DFT results

At the r2SCAN+rVV10 level, HBr adsorbed on Si(100)-(2×1), with one NH2 and one H on each dimer, and every NH2 on the same side of the row (coverage 0.85 per nm², reacted: split into Br (unbound) and H (on N), 1 Br-H bond opened) (remark: not checked against measurements; other products may be lower) shows a reactive adsorption energy from the gas (negative if exothermic) of -1.07 eV.

According to ωB97M-V//r2SCAN+rVV10, NH$_3$/α-cristobalite SiO$_2$(101) with 4.9 OCH$_3$ nm⁻² (coverage 0.61 per nm², reacted: split into CH5N (with CH3 from the surface, unbound) and H (on O), 1 N-H bond opened) (remark: not checked against measurements; other products may be lower) has a reactive adsorption energy from the gas (negative if exothermic) of -0.80 eV.